First-principles data

La2NP (#166) by PET-MAD-S 1.6 (machine-learned potential) → shear modulus (Hill average) 47.20 GPa, Young's modulus (Hill average) 121.4 GPa, elastic constant C11 148.2 GPa, elastic constant C12 67.18 GPa, elastic constant C13 69.70 GPa, elastic constant C33 144.1 GPa
NaBiSe2 (#123) by HSE06 → calculated band gap 0.00 eV
LaYTe6 (#38), -1% isotropic strain within the (001) plane by PBE+D3(BJ) → density of states within about 0.2 eV of the Fermi level 0.227 states/eV per atom, energy relative to the unstrained cell 2.647 meV/atom, mean in-plane stress, positive in tension -1.578 GPa
GePb5C5Sn (#8), (001) in-plane biaxial strain of +3%, no out-of-plane cell relaxation by PBE+D3 → energy relative to the unstrained cell 19.83 meV/atom, mean in-plane stress, positive in tension 4.626 GPa